Q: What does PBEsol ΔSCF on r2SCAN+rVV10 geometries give for a Hf atom (in C9H21HfO3; bonded to 3 O, and to 2 O of the surface) of the adsorbed product of the step O-H* + Hf(OiPr)4 → O-Hf(OiPr)3* + iPrOH on (101) face of alpha-cristobalite SiO2 carrying 4.9 hydroxyls per square nanometre as single silanols (coverage 0.61 per nm²) (remark: its lab check passed, but had no case like this; its calibration, in a metal, may not carry over; the product may have lower forms; less sure for a transition metal in a compound)?
A: The Hf 4f7/2 XPS peak position on a binding-energy scale zeroed at the adsorbate-free surface's vacuum level and calibrated with one measured line is 21.59 eV.

Task: estimate the PBEsol ΔSCF on r2SCAN+rVV10 geometries result for a C atom (bonded to O and W, and to 3 Ru of the surface; one of 3 alike) of intact adsorbed W(CO)6 on (0001) face of ruthenium with 25% of its hcp hollows filled by oxygen in a 2×2 superstructure (coverage 0.99 per nm²) (remark: its lab check passed, but had no case like this; at best metastable, as a reacted form is lower).
Answer: C 1s core-level binding energy relative to EF (calibrated against one experimental peak) 285.56 eV

Task: estimate the PBE0-D3(BJ)/SMD//B3LYP-D4 with 12 explicit outer waters result for [Fe(H2O)6]^3+ + C2H3O2^- <=> [Fe(C2H3O2)(H2O)5]^2+ + H2O (aqueous) (ligand, in any protonation state: acetate) (remark: the same calculation in ωB97M-V/SMD missed its lab check; the method's mean absolute error on like measurements is 2.2 log units).
Answer: log10 of the complex formation constant at 25 °C 4.0

Task: estimate the optB88-vdW//PBE0-D3(BJ) result for the gas-phase reaction Zn(C2H5)F → ZnHF + C2H4 (remark: the same calculation in ωB97M-V missed its lab check on main-group barriers).
Answer: Eyring activation enthalpy at 298 K (single step) 223.7 kJ/mol

Task: estimate the r2SCAN+rVV10 result for Y in place of Hf paired with a vacancy of O at the 180° domain wall on (010) in polar orthorhombic (Pca21) Hf0.5Zr0.5O2 (with the tetragonal pattern kept and the polar layers in register, cations ordered in planes that alternate along c, charge +1, defect at (0, 0, 0) and (-0.25, -0.25, -0.25) of the non-polar parent's cell, 3-fold O site, one defect per 53 Å² of wall) (remark: not checked against measurements; uncorrected for its images' field, which can attract the wall; the defect changes its form as the wall passes).
Answer: absolute difference in defect energy between the two domains 0.082 eV

Q: What does r2SCAN give for Al replacing N in the TiN(001) / a-Al2O3 / TiN(001) stack (1.8 Å from the electrode's outer plane at interface 1, at a site bonded to 1 Al + 5 Ti, 8.6×10¹³ per cm²) (remark: one site in one model; the defect moves or rebonds away from this site)?
A: The Al–O bond length, the shortest bond of the Al atom is 1.83 Å and the aluminum Bader charge is 1.24 e.

Task: estimate the HSE06 result for Ni on Hf's site in monoclinic HfO2 (space group P21/c) (in its lowest form at each charge) (remark: the spin is unsure; the supercell may bias an open shell's anisotropy; not checked against measurements).
Answer: lowest principal elastic dipole moment at charge 0 (positive sign: defect expands the lattice) -10.3 eV, middle principal value of the elastic dipole tensor Pij at q = 0 (positive = expands the crystal) -2.6 eV and elastic dipole tensor, max. principal value (q = 0, > 0 for expansion) 2.7 eV

Q: What does HSE06 on r2SCAN geometries give for a Zn atom (bonded to 4 O; to 5 O without the defect; 3.03 Å from the defect) at an O vacancy holding two H (charge 0; as two H on metals; the missing O was bonded to 1 In and 2 Zn; nearest metals Zn at 2.2 Å, In at 2.2 Å, Zn at 2.4 Å, In at 2.9 Å and Zn at 3.2 Å) in amorphous 2:1:3 indium-gallium-zinc oxide (remark: such values missed their lab check; a learned potential made the glass)?
A: The C_Q (e²qQ/h) of ⁶⁷Zn is -14.4 MHz.

Q: What does rev-vdW-DF2 give for CH3Cl adsorbed on Si-terminated tetragonal MoSi2(112) (remark: this method missed its lab check on binding energies)?
A: The adsorption free energy in the harmonic approximation at 200 °C and 10 Pa is 0.66 eV, the adsorption free energy in the harmonic approximation at 300 °C and 10 Pa is 0.86 eV and the adsorption free energy in the harmonic approximation at 400 °C and 10 Pa is 1.05 eV.

Q: What does RPBE//rev-vdW-DF2 give for SiCl2F* → SiClF* + Cl* on the Si-terminated TaSi2(10-12) surface?
A: The activation barrier relative to the adsorbed reactant is 0.29 eV.

Q: What does r2SCAN-D4//ωB97X-D3(BJ) give for gas-phase dissociative attachment (e + Co(SiCl3) → SiCl3 + Co⁻) (remark: not checked against measurements)?
A: The 0 K thermochemical limit for the reaction is 1.66 eV.

Task: estimate the CCSD(T)//ωB97X-D3(BJ) result for the gas-phase dissociative ionization e⁻ + GaEt2Cl → GaEt2⁺ + Cl + 2 e⁻ (remark: not checked against measurements).
Answer: 0 K thermochemical limit for the reaction 10.56 eV

Q: What does HSE06 + Boltzmann transport with a constant mean free path give for B2 RuGa (r2SCAN structure) (remark: not checked against measurements)?
A: The three-axis average of the transverse orbital MR at a field-mean free path product of 100 T nm is 0.42 %, the three-axis average of the transverse orbital MR at a field-mean free path product of 1000 T nm is 12 %, the orbital LMR at B × MFP = 100 T nm (mean of three axes) is 0.10 % and the orbital LMR at B × MFP = 1000 T nm (mean of three axes) is 2.0 %.

Task: estimate the r2SCAN+rVV10 result for an unsupported (100) nanosheet of 5 cation layers taken from cubic rock-salt ZnO (Fm-3m) (bare) (remark: the same calculation in HSE06 missed its lab check; the k-mesh can miss a band edge).
Answer: ionization energy from the bulk VBM averaged over both surfaces 5.29 eV

Q: What does ωB97X-D3(BJ) give for gaseous As(NH2) (name: amidoarsenic) (remark: a ground state's spin is unsure)?
A: The net atomic charge of arsenic in the Hirshfeld scheme is 0.06 e, the Hirshfeld charge on the NH2 ligand is -0.06 e, the Hirshfeld spin population on the As atom is 1.76 and the Hirshfeld ρ_spin(NH2) is 0.24.

Task: estimate the r2SCAN ΔSCF on r2SCAN+rVV10 geometries result for a Si atom (bonded to 4 N) of gaseous tetrakis(dimethylamino)silane (Si(NMe2)4) (isolated molecule).
Answer: Si 2p3/2 XPS binding energy on the vacuum scale with single-line experimental calibration 106.11 eV, Si 2p3/2 binding energy shift relative to Si bonded to 4 H in gas-phase SiH4 -0.99 eV, Si 2p3/2 binding-energy shift excluding final-state relaxation, relative to Si coordinated to 4 H in gaseous SiH4 -0.27 eV and Si 2p3/2 BE shift due to final-state effects, referenced to Si with 4 bonded H neighbors in SiH4 vapor -0.72 eV

Task: estimate the PBEsol on r2SCAN+rVV10 geometries result for perovskite-phase SrTiO3 with Ba occupying 4 of the Sr sites in 8 formula units (one quasi-random cell, (001) film at -1% biaxial strain, space group P42mc, pseudocubic axes a ≤ b) (remark: not checked against measurements; for one orientation of the dopants).
Answer: a-axis Born effective charge averaged over the Sr atoms 2.57 e, average Born effective charge of Sr along the b axis 2.57 e, average Born effective charge of Sr along the c axis 2.62 e, a-axis Born effective charge averaged over the Ba atoms 2.74 e, average Born effective charge of Ba along the b axis 2.74 e and average Born effective charge of Ba along the c axis 2.84 e

Q: What does HSE06 give for interstitial H near the interface of nitrided SiO2 on 4H-SiC(11-20) (6.8 Å into the 4H-SiC from interface 2, bonded to 1 C at charge +1, bonded to 4 Si at charge -1, Fermi level at the VBM of 4H-SiC, against H2 molecules) (remark: one site in one model; not checked against measurements)?
A: The E_form(q = +1) is 0.62 eV, the E_form(q = 0) is 3.00 eV and the E_form(q = -1) is 4.23 eV.

Task: estimate the PBEsol result for zinc blende Al0.75Sc0.25N doped with 12.5% Y on the cation sites (stress-free, one quasi-random Al30Sc12Y6N48 cell) (remark: not checked against measurements).
Answer: ΔE vs. wurtzite (B4) 116.7 meV per formula unit

Task: estimate the harmonic transition-state theory on RPBE//rev-vdW-DF2 result for the reaction BBB* → B2* + B* on Rh(211) (remark: the saddle has no imaginary mode on a rigid slab).
Answer: 300 °C reverse rate constant per site at unit coverages, log10(k/s⁻¹) 8.5

Q: What does harmonic transition-state theory on RPBE//rev-vdW-DF2 give for the RuSi(110) surface process RuCl4* + SiH3* → RuCl3* + SiH3Cl* (CsCl-type crystal, terminated by Ru and Si atoms) (remark: the saddle is only one stage's, and another may be higher; DFT didn't follow the whole path)?
A: The base-10 logarithm of the per-site forward rate constant in s⁻¹ at 200 °C and unit coverages is 8.8, the base-10 logarithm of the per-site forward rate constant in s⁻¹ at 300 °C and unit coverages is 9.5, the base-10 logarithm of the per-site forward rate constant in s⁻¹ at 400 °C and unit coverages is 10.0 and the 300 °C reverse rate constant per site at unit coverages, log10(k/s⁻¹) is 2.6.

Q: What does r2SCAN+rVV10 give for Pca2₁ Hf0.5Zr0.5O2 with Ga on 12.5% and Ta on 12.5% of the cation sites (stress-free, one quasi-random Hf12Zr12Ga4Ta4O64 cell, single domain, axis 1 the long one and 3 along the polarization as counted from fluorite) (remark: not checked against measurements; uncertain, as one strain is very soft)?
A: The d31 is -12.6 pm/V, the d32 is -2.7 pm/V, the d15 is -7.7 pm/V and the d24 is 10.9 pm/V.

Task: estimate the TASK result for substitutional Ti on an In site with added H near the amorphous HfO2/amorphous In2O3 interface (3.0 Å into the amorphous In2O3 from interface 1) (remark: one site in one model; the glass itself may hold the carrier; the same calculation in HSE06 missed its lab check).
Answer: thermodynamic charge-state transition energy (+4/+2) measured from the valence band top of amorphous In2O3 0.44 eV

Task: estimate the r2SCAN result for an O atom (bonded to 1 In and 3 Zn; 3.98 Å from the defect) at interstitial H (charge -1; as a hydroxyl; nearest metals Zn at 2.4 Å, Zn at 2.4 Å, Zn at 2.6 Å, Zn at 2.8 Å and Zn at 2.9 Å) in amorphous InZnO_x (In/Zn = 1/5) (remark: such values missed their lab check; a learned potential made the glass; it may ionize in a larger cell; metals trap two of the electrons, and in HSE06 such forms are almost never as stable as charge +1; includes a lasting rearrangement of the glass).
Answer: C_Q(¹⁷O) -1.64 MHz and asymmetry parameter η of the electric field gradient tensor 0.33

Q: What does PBEsol on rescaled r2SCAN geometries (VASP) give for In-site Si at the (111) ISF in InAs (space group F-43m, #216) (charge +1, relative to its site in the bulk on the polar fault's lower-energy side) (remark: not checked against measurements; uncertain by about 0.005 eV from the potential step across the fault)?
A: The E_seg (hexagonal stacking, 0.4 Å from the fault midplane toward the cation face) is 0.020 eV, the segregation energy E_seg (negative if favourable) in locally hexagonal stacking, 3.1 Å from the fault centre on the anion-face side is 0.048 eV and the site energy at 4.0 Å from the fault center toward the cation face (cubic stacking) is -0.008 eV.

Task: estimate the HSE06 on r2SCAN+rVV10 geometries result for Ca-Ti co-doped wurtzite AlN with 12.5% Ca and 12.5% Ti on the cation sites (stress-free, one quasi-random Al36Ca6Ti6N48 cell, uniform polarization reversal through the layered hexagonal structure).
Answer: calculated E_gap (at the transition state) 2.1 eV

Task: estimate the DD-PBE0 on r2SCAN+rVV10 geometries result for the anatase polymorph of TiO2 with 1 O-site vacancy and substitution of 2 Ti by Sc per 16 formula units (lowest arrangement found, stress-free, space group Pm) (remark: not checked against measurements).
Answer: calculated E_gap 3.8 eV

Q: What does B2GP-PLYP-D3(BJ)//ωB97X-D3(BJ) give for gaseous GeS2 (name: germanium disulfide) (remark: spin-contaminated)?
A: The VIE is 10.03 eV.

Task: estimate the scalar-relativistic r2SCAN result for a free pair of neutral iodine and mercury atoms (lowest electronic state found, relative to the separate atoms) (remark: not checked against measurements).
Answer: interatomic potential at 0.9 Å 571.4 eV, interatomic potential at 1 Å 362.7 eV, interatomic potential at 1.1 Å 231.7 eV, interatomic potential at 1.2 Å 149.4 eV, interatomic potential at 1.3 Å 97.27 eV and interatomic potential at 1.4 Å 63.86 eV

Q: What does RPBE//rev-vdW-DF2 give for Ta(CH3CH(CH2)CH3)(CH3)3Cl adsorbed on Al-terminated Al3Ta(110) (remark: the same calculation in rev-vdW-DF2 missed its lab check; some starts fell apart, so it may be short-lived)?
A: The formation energy relative to Ta(s), CH4(g), HCl(g) and H2(g) is 6.12 eV.

Task: estimate the PBEsol on r2SCAN+rVV10 geometries result for a wurtzite Al0.75Sc0.25N(0001) capacitor with Co(0001) electrodes under short-circuit boundary conditions (8 cation planes thick, ordered alloy with zigzag chains of the rarer cation, hcp Co strained to fit the film, abrupt single-domain model) (remark: the same calculation in HSE06 missed its lab check; an electrode reconstructed).
Answer: n-type SBH (polarization away from the interface) 1.68 eV, n-type Schottky barrier with polarisation pointing towards the interface 1.95 eV, EF − EV at the interface that the polarisation points away from 1.93 eV and Φp (P pointing toward the interface) 1.66 eV

Q: What does rev-vdW-DF2 give for Al(N(CH3)2)(Me-amd) adsorbed on Al-terminated θ-CuAl2(001) (Me-amd: N,N'-dimethylacetamidinate)?
A: The work function change upon adsorption at one adsorbate per 1.83 nm² is -0.54 eV and the largest harmonic frequency of the adsorbed species is 2999 cm-1.